Simulation summary

gaseous CoHF, name: fluorohydridocobalt
functional: binary-encounter-Bethe (BEB) theory on Hartree-Fock orbitals with an ωB97M-V threshold
remark: not checked against measurements; Hartree-Fock's electronic state may differ from DFT's
electron-impact total ionization cross section (TICS) at 12 eV: 0.0511 Å²
electron-impact total ionization cross section (TICS) at 15 eV: 0.390 Å²
electron-impact total ionization cross section (TICS) at 20 eV: 1.23 Å²
electron-impact total ionization cross section (TICS) at 30 eV: 2.58 Å²
electron-impact total ionization cross section (TICS) at 50 eV: 3.80 Å²
electron-impact total ionization cross section (TICS) at 70 eV: 4.24 Å²

gaseous ZrF4(AsH3), name: (arsine)tetrafluorozirconium
functional: binary-encounter-Bethe (BEB) theory on Hartree-Fock orbitals with an ωB97M-V threshold
remark: not checked against measurements; Hartree-Fock's electronic state may differ from DFT's
electron-impact total ionization cross section (TICS) at 12 eV: 0.0722 Å²
electron-impact total ionization cross section (TICS) at 15 eV: 0.451 Å²
electron-impact total ionization cross section (TICS) at 20 eV: 2.18 Å²
electron-impact total ionization cross section (TICS) at 30 eV: 5.83 Å²
electron-impact total ionization cross section (TICS) at 50 eV: 9.32 Å²
electron-impact total ionization cross section (TICS) at 70 eV: 10.6 Å²

gaseous Ta(tBu)Cl4, name: (tert-butyl)tetrachlorotantalum
functional: binary-encounter-Bethe (BEB) theory on Hartree-Fock orbitals with an ωB97M-V threshold
remark: not checked against measurements; Hartree-Fock's electronic state may differ from DFT's
electron-impact total ionization cross section (TICS) at 12 eV: 0.282 Å²
electron-impact total ionization cross section (TICS) at 15 eV: 2.33 Å²
electron-impact total ionization cross section (TICS) at 20 eV: 8.43 Å²
electron-impact total ionization cross section (TICS) at 30 eV: 17.1 Å²
electron-impact total ionization cross section (TICS) at 50 eV: 24.2 Å²
electron-impact total ionization cross section (TICS) at 70 eV: 25.8 Å²

gaseous WOCl4, name: tetrachlorooxotungsten
functional: binary-encounter-Bethe (BEB) theory on Hartree-Fock orbitals with an ωB97M-V threshold
remark: not checked against measurements; Hartree-Fock's electronic state may differ from DFT's
electron-impact total ionization cross section (TICS) at 12 eV: 0.0822 Å²
electron-impact total ionization cross section (TICS) at 15 eV: 1.16 Å²
electron-impact total ionization cross section (TICS) at 20 eV: 4.84 Å²
electron-impact total ionization cross section (TICS) at 30 eV: 10.3 Å²
electron-impact total ionization cross section (TICS) at 50 eV: 15.0 Å²
electron-impact total ionization cross section (TICS) at 70 eV: 16.1 Å²

gaseous CrBr4, name: chromium tetrabromide
functional: binary-encounter-Bethe (BEB) theory on Hartree-Fock orbitals with an ωB97M-V threshold
remark: not checked against measurements; its ionization threshold is unsure; Hartree-Fock's electronic state may differ from DFT's
electron-impact total ionization cross section (TICS) at 12 eV: 0.534 Å²
electron-impact total ionization cross section (TICS) at 15 eV: 3.00 Å²
electron-impact total ionization cross section (TICS) at 20 eV: 7.68 Å²
electron-impact total ionization cross section (TICS) at 30 eV: 13.2 Å²
electron-impact total ionization cross section (TICS) at 50 eV: 17.2 Å²
electron-impact total ionization cross section (TICS) at 70 eV: 17.6 Å²

gaseous NbCl5(OH2), name: aquapentachloroniobium
functional: binary-encounter-Bethe (BEB) theory on Hartree-Fock orbitals with an ωB97M-V threshold
remark: not checked against measurements; Hartree-Fock's electronic state may differ from DFT's
electron-impact total ionization cross section (TICS) at 12 eV: 0.155 Å²
electron-impact total ionization cross section (TICS) at 15 eV: 1.93 Å²
electron-impact total ionization cross section (TICS) at 20 eV: 6.93 Å²
electron-impact total ionization cross section (TICS) at 30 eV: 13.7 Å²
electron-impact total ionization cross section (TICS) at 50 eV: 19.4 Å²
electron-impact total ionization cross section (TICS) at 70 eV: 20.6 Å²

gaseous ReO2H, name: hydridodioxorhenium
functional: binary-encounter-Bethe (BEB) theory on Hartree-Fock orbitals with an ωB97M-V threshold
remark: not checked against measurements; its ionization threshold is unsure; Hartree-Fock's electronic state may differ from DFT's; a ground state's spin is unsure
electron-impact total ionization cross section (TICS) at 12 eV: 0.0695 Å²
electron-impact total ionization cross section (TICS) at 15 eV: 0.404 Å²
electron-impact total ionization cross section (TICS) at 20 eV: 1.77 Å²
electron-impact total ionization cross section (TICS) at 30 eV: 4.04 Å²
electron-impact total ionization cross section (TICS) at 50 eV: 6.10 Å²
electron-impact total ionization cross section (TICS) at 70 eV: 6.77 Å²

gaseous GaH2F, name: fluorodihydridogallium
functional: binary-encounter-Bethe (BEB) theory on Hartree-Fock orbitals with an ωB97M-V threshold
remark: not checked against measurements
electron-impact total ionization cross section (TICS) at 12 eV: 0.0217 Å²
electron-impact total ionization cross section (TICS) at 15 eV: 0.337 Å²
electron-impact total ionization cross section (TICS) at 20 eV: 1.20 Å²
electron-impact total ionization cross section (TICS) at 30 eV: 2.59 Å²
electron-impact total ionization cross section (TICS) at 50 eV: 3.90 Å²
electron-impact total ionization cross section (TICS) at 70 eV: 4.36 Å²

gaseous ZrCl(OMe)3, name: chlorotrimethoxozirconium
functional: binary-encounter-Bethe (BEB) theory on Hartree-Fock orbitals with an ωB97M-V threshold
remark: not checked against measurements; Hartree-Fock's electronic state may differ from DFT's
electron-impact total ionization cross section (TICS) at 12 eV: 0.445 Å²
electron-impact total ionization cross section (TICS) at 15 eV: 2.28 Å²
electron-impact total ionization cross section (TICS) at 20 eV: 6.15 Å²
electron-impact total ionization cross section (TICS) at 30 eV: 12.4 Å²
electron-impact total ionization cross section (TICS) at 50 eV: 17.9 Å²
electron-impact total ionization cross section (TICS) at 70 eV: 19.5 Å²

gaseous SiMe3(NCO), name: (isocyanato)trimethylsilane
functional: binary-encounter-Bethe (BEB) theory on Hartree-Fock orbitals with an ωB97M-V threshold
remark: not checked against measurements
electron-impact total ionization cross section (TICS) at 12 eV: 0.354 Å²
electron-impact total ionization cross section (TICS) at 15 eV: 1.28 Å²
electron-impact total ionization cross section (TICS) at 20 eV: 4.55 Å²
electron-impact total ionization cross section (TICS) at 30 eV: 9.73 Å²
electron-impact total ionization cross section (TICS) at 50 eV: 14.3 Å²
electron-impact total ionization cross section (TICS) at 70 eV: 15.4 Å²

gaseous ZrF4(py), name: tetrafluoro(pyridine)zirconium
functional: binary-encounter-Bethe (BEB) theory on Hartree-Fock orbitals with an ωB97M-V threshold
remark: not checked against measurements; Hartree-Fock's electronic state may differ from DFT's
electron-impact total ionization cross section (TICS) at 12 eV: 0.197 Å²
electron-impact total ionization cross section (TICS) at 15 eV: 0.904 Å²
electron-impact total ionization cross section (TICS) at 20 eV: 3.34 Å²
electron-impact total ionization cross section (TICS) at 30 eV: 8.78 Å²
electron-impact total ionization cross section (TICS) at 50 eV: 14.5 Å²
electron-impact total ionization cross section (TICS) at 70 eV: 16.6 Å²

gaseous YCl3(PH3), name: trichloro(phosphine)yttrium
functional: binary-encounter-Bethe (BEB) theory on Hartree-Fock orbitals with an ωB97M-V threshold
remark: not checked against measurements; Hartree-Fock's electronic state may differ from DFT's
electron-impact total ionization cross section (TICS) at 12 eV: 0.235 Å²
electron-impact total ionization cross section (TICS) at 15 eV: 2.72 Å²
electron-impact total ionization cross section (TICS) at 20 eV: 7.28 Å²
electron-impact total ionization cross section (TICS) at 30 eV: 12.9 Å²
electron-impact total ionization cross section (TICS) at 50 eV: 17.1 Å²
electron-impact total ionization cross section (TICS) at 70 eV: 17.8 Å²